Computed values

| crystal | symmetry | case | theory | remark | isotropic hyperfine constant a_iso of bismuth-209 [MHz] | b for ²⁰⁹Bi (A∥ = a + 2b) [MHz] |
|---|---|---|---|---|---|---|
| diamond cubic Si | Fd-3m | Bi on Si's site next to C on Si's site, charge 0, spin 1/2, about C3v symmetry, nucleus: Bi with 1 C at 2.60 Å and 3 Si at 2.65 Å, part of the defect, 2.6 Å from the atom with the most spin | PBEsol on HSE06 geometries | the isotropic part lacks core polarization | 5536 | 35.2 |
| rutile stannic oxide | - | Bi-for-Sn substitution (BiSn), charge 0, spin 1/2, about D2h symmetry, nucleus: Bi with 6 O at 2.16 to 2.18 Å, part of the defect and with the most spin | r²SCAN on HSE06 geometries | the isotropic part lacks core polarization | 28375 | -5.61 |